Computed values

Compound; Case; Functional; Remark; Result
low-density amorphous InGaZnO4 (4.75 g/cm³) with an O vacancy; 168-atom sample no. 5; DD-PBE0 + transition-state theory with r2SCAN prefactors; "a learned potential made the glass; not checked against measurements; corrected for the glass's own relaxation"; log10 of the diffusivity's Arrhenius prefactor in cm²/s (charge +2, 100 to 400 °C) -1.4
V_O defect in amorphous Ga-Zn oxide, Ga/Zn = 5/1; 174-atom sample no. 3; HISS + transition-state theory with r2SCAN prefactors; "a learned potential made the glass; not checked against measurements; corrected for the glass's own relaxation"; log10 of the diffusivity's Arrhenius prefactor in cm²/s (charge +2, 100 to 400 °C) -0.6
vacant O site in amorphous In–Ga–Zn oxide (In:Ga:Zn = 3:1:2); 168-atom sample no. 3; DD-PBE0 + transition-state theory with r2SCAN prefactors; "a learned potential made the glass; not checked against measurements; corrected for the glass's own relaxation"; log10 of the diffusivity's Arrhenius prefactor in cm²/s (charge +2, 100 to 400 °C) -1.5
H at an interstitial site in amorphous In-Ga oxide (In:Ga = 1:1 at. ratio); 180-atom sample no. 5; HISS + transition-state theory with r2SCAN prefactors; "a learned potential made the glass; the activation energy is too high, to judge by measurements"; log10 of the diffusivity's Arrhenius prefactor in cm²/s (charge +1, 100 to 400 °C) -0.6
V_O defect in amorphous In-Ga oxide, In/Ga = 2/1; 180-atom sample no. 7; HSE06 (relaxed in HSE06) + transition-state theory with r2SCAN prefactors; "a learned potential made the glass; not checked against measurements; corrected for the glass's own relaxation"; log10 of the diffusivity's Arrhenius prefactor in cm²/s (charge +2, 100 to 400 °C) -0.8
H at an interstitial site in amorphous Ga-Zn oxide (Ga:Zn = 1:5 at. ratio); 150-atom sample no. 7; DD-PBE0 + transition-state theory with r2SCAN prefactors; "a learned potential made the glass; the activation energy is too high, to judge by measurements"; log10 of the diffusivity's Arrhenius prefactor in cm²/s (charge +1, 100 to 400 °C) -1.0
oxygen vacancy in amorphous Ga2O3; 180-atom sample no. 4; DD-PBE0 + transition-state theory with r2SCAN prefactors; "a learned potential made the glass; not checked against measurements; corrected for the glass's own relaxation; a lower path may be missing"; log10 of the diffusivity's Arrhenius prefactor in cm²/s (charge +2, 100 to 400 °C) -0.3